Crystal & System & Functional & Remark & Energy of the reversed state relative to the start, with the dopants left in place [meV per formula unit] & Spontaneous polarization (half the charge switched along c) [μC/cm²] \\
\hline
polar Pca2₁ phase of HfO2 with 6.25 cat.% Ce & (111) film at +1% biaxial strain, one quasi-random Hf30Ce2O64 cell, uniform polarization reversal with the polar and spacer layers swapping roles & DFT-LDA & not checked against measurements & 0.0 & 52.0 \\